DFT results

crystal	space group	method	result
YAgF4	P4/mmm	HSE	calculated band gap 4.8 eV
triclinic Er7C2NI12	P-1	r2SCAN+rVV10	shortest C–C bond length 1.43 Å; Er–N nearest-neighbor distance 2.13 Å; Er–C nearest-neighbor distance 2.18 Å; Er–I nearest-neighbor distance 2.92 Å
C24H22N4O6	P-1	r2SCAN+rVV10	a-axis electron effective mass 1.7 mₑ; effective electron mass along a direction 5° from [010] 13 mₑ
C16H16CuN2O5	P-1	r2SCAN+rVV10 shifted to the HSE06 gap	refractive index in the long-wavelength limit 1.72; electronic dielectric constant 2.97; real refractive index (589 nm) 1.76; long-wavelength birefringence 0.227; birefringence Δn at 589 nm 0.252; constringence 28
tetragonal Na2TiSi4O11·2H2O	P4212	r²SCAN	B/G 1.87; longitudinal sound velocity 6.08 km/s; transverse elastic wave velocity v_t 3.40 km/s; average elastic wave velocity v_m 3.78 km/s; Debye temperature 491 K; κ_min 1.4 W/mK
orthorhombic Y3ScO6	Cmc21	r²SCAN	r2SCAN band gap without spin-orbit coupling 4.30 eV
Rb5AuI4	I4/mmm	HSE	calculated minimum direct energy gap 3.52 eV; calculated band gap including spin-orbit coupling 3.47 eV; calculated SOC-corrected minimum direct gap 3.47 eV
tetragonal La2VZnN	P4/mmm	r²SCAN	CIE 1976 lightness 78; CIE 1976 a* coordinate 0.00; CIELAB b* -4; chroma C* 4
Ni3Te2Se4	C2/m	r²SCAN	heat of formation -0.3 eV per atom
Ba2NF	P-3m1	HSE	calculated minimum direct energy gap 2.56 eV; calculated band gap including spin-orbit coupling 2.47 eV
tetragonal Rb2CaMgSb2	P-4m2	r2SCAN+rVV10	B_0 23 GPa
rhombohedral VW4Se10	R3m	r2SCAN+rVV10	absolute local spin moment on V including SOC 1.01 μ_B; net spin moment μ_S from a spin-orbit calculation 0.98 μB per formula unit